Calculated properties

r2SCAN predicts that a (10-10)-oriented surface of Eu3H [P63/mcm] has a specific surface energy of 0.59 J m⁻².
r²SCAN+rVV10 gives a (51-2)-oriented surface of TlAgCdTe3 [Cm] a specific surface energy of 0.35 J m⁻².
r2SCAN predicts that a (211)-oriented surface of antiperovskite Sr3BiN has a specific surface energy of 0.79 J m⁻².
r2SCAN predicts that the (10-10) surface of Bi6NpO12 [R-3] has a specific surface energy of 0.31 J m⁻².
r2SCAN gives a (112)-oriented surface of BaRhGe3 [I4mm] a specific surface energy of 0.84 J m⁻².
r²SCAN+rVV10 gives a (001)-oriented surface of AgMgInSe3 [Cm] a specific surface energy of 0.55 J m⁻².
r2SCAN predicts that the (311) surface of ZnSc2O4 [Fd-3m] has a specific surface energy of 1.46 J m⁻².
r2SCAN predicts that the (20-21) surface of Hf6ZrTi [P-6m2] has a specific surface energy of 1.93 J m⁻².
r2SCAN gives a (310)-oriented surface of Hf2NbGe2 [P4/mbm] a specific surface energy of 2.20 J m⁻².
r²SCAN+rVV10 predicts that a (100)-oriented surface of OsPdSb6 [C2/m] has a specific surface energy of 1.06 J m⁻².
r2SCAN predicts that a (1-10)-oriented surface of KAg15Al16Te8Se24 [P1] has a specific surface energy of 0.40 J m⁻².
r2SCAN predicts that a (021)-oriented surface of Cu8In7SbSe8S8 [C2] has a specific surface energy of 0.36 J m⁻².